DFT results

* Ti4Zn2ON (Amm2, orthorhombic), 1 + 1 superlattice: PBEsol+DMFT maximum long-time d-shell magnetic moment in the paramagnetic phase 0.370 Bohr magnetons, maximum instantaneous local moment of a d shell 1.706 Bohr magnetons, m*/m_band 1.331
* ZrHfCrSe (Amm2), 1 + 1 superlattice: PBEsol+DMFT (remark: doubtful: the result may owe much to the strain of another method's geometry) maximum long-time d-shell magnetic moment in the paramagnetic phase 1.289 Bohr magnetons, maximum instantaneous local moment of a d shell 2.433 Bohr magnetons, m*/m_band 1.814
* TiNi2Pt2 (P2/c), 2 + 2 superlattice: PBEsol+DMFT maximum long-time d-shell magnetic moment in the paramagnetic phase 0.428 Bohr magnetons, maximum instantaneous local moment of a d shell 1.631 Bohr magnetons, m*/m_band 1.726
* HfFeAg4 (F-43m, cubic): PBEsol+DMFT maximum long-time d-shell magnetic moment in the paramagnetic phase 2.823 Bohr magnetons, maximum instantaneous local moment of a d shell 2.898 Bohr magnetons
* Mn2Ir5Rh5 (Pmmm), 1 + 1 superlattice: PBEsol+DMFT maximum long-time d-shell magnetic moment in the paramagnetic phase 2.713 Bohr magnetons, maximum instantaneous local moment of a d shell 3.150 Bohr magnetons
* Rh6CoNi (Pmma), 2 + 2 superlattice: PBEsol+DMFT maximum long-time d-shell magnetic moment in the paramagnetic phase 0.970 Bohr magnetons, maximum instantaneous local moment of a d shell 1.751 Bohr magnetons, m*/m_band 1.573
* WCo (Pmma, orthorhombic): PBEsol+DMFT maximum long-time d-shell magnetic moment in the paramagnetic phase 0.153 Bohr magnetons, maximum instantaneous local moment of a d shell 1.466 Bohr magnetons, m*/m_band 1.236
* Mn2NiPdAl4 (Pmmm, orthorhombic), 1 + 1 superlattice: PBEsol+DMFT maximum long-time d-shell magnetic moment in the paramagnetic phase 2.377 Bohr magnetons, maximum instantaneous local moment of a d shell 2.815 Bohr magnetons
* TaNbSe2S2 (Pm), 2 + 2 superlattice: PBEsol+DMFT maximum long-time d-shell magnetic moment in the paramagnetic phase 0.167 Bohr magnetons, maximum instantaneous local moment of a d shell 1.693 Bohr magnetons, m*/m_band 1.067
* LuNiAl2 (Cmcm, orthorhombic): PBEsol+DMFT maximum long-time d-shell magnetic moment in the paramagnetic phase 0.000 Bohr magnetons, maximum instantaneous local moment of a d shell 0.981 Bohr magnetons, m*/m_band 1.044
* CrHfN2 (I41/amd, tetragonal): PBEsol+DMFT maximum long-time d-shell magnetic moment in the paramagnetic phase 2.530 Bohr magnetons, maximum instantaneous local moment of a d shell 2.909 Bohr magnetons
* trinickel carbide (Ni3C) (R-3c, rhombohedral): PBEsol+DMFT maximum long-time d-shell magnetic moment in the paramagnetic phase 0.061 Bohr magnetons, maximum instantaneous local moment of a d shell 1.051 Bohr magnetons, m*/m_band 1.356
* 1T-VSeS, 1 + 1 superlattice: PBEsol+DMFT maximum long-time d-shell magnetic moment in the paramagnetic phase 0.485 Bohr magnetons, maximum instantaneous local moment of a d shell 1.877 Bohr magnetons, m*/m_band 1.459
* Mg2CrMoN4 (P-6m2, hexagonal), 1 + 1 superlattice: PBEsol+DMFT maximum long-time d-shell magnetic moment in the paramagnetic phase 0.152 Bohr magnetons, maximum instantaneous local moment of a d shell 1.873 Bohr magnetons, m*/m_band 1.342
* Mn2Co2Pt2AlGa (P-4m2, tetragonal), 1 + 1 superlattice: PBEsol+DMFT maximum long-time d-shell magnetic moment in the paramagnetic phase 3.681 Bohr magnetons, maximum instantaneous local moment of a d shell 3.814 Bohr magnetons
* Ir2Co2SiGe (P4/nmm), 2 + 2 superlattice: PBEsol+DMFT maximum long-time d-shell magnetic moment in the paramagnetic phase 0.489 Bohr magnetons, maximum instantaneous local moment of a d shell 1.481 Bohr magnetons, m*/m_band 1.461